First-principles data

bimolecular gas-phase exchange Rh(C$_2$H$_5$)$_2$Cl + Zn(C$_2$H$_5$)$_2$ → Rh(C$_2$H$_5$)$_3$ + Zn(C$_2$H$_5$)Cl by r²SCAN-D4//ωB97X-D3(BJ) (remark: not checked against measurements; the saddle lies below the separated products) => activation enthalpy at 298 K (from separated reactants, singlet path) -74.4 kJ/mol